Within rev-vdW-DF2, the band of the Si-O stretch of O bonded to In and Si (one mode per cell) at the reacting site after the step In-O-H* + HfCl4 → In-O-HfCl3* + HCl (earlier: InMe3 binds at O-H and loses Me as CH4, then H2O replaces the grafted group's Me with OH, releasing CH4 (twice)) on α-cristobalite SiO2(101) slab bearing 4.9 single silanols (≡Si-OH) per square nanometer of surface (lateral cell size 1.6 nm²) (remark: the product may have lower forms) is found to have a mean length of the stretching bonds of 1.604 Å.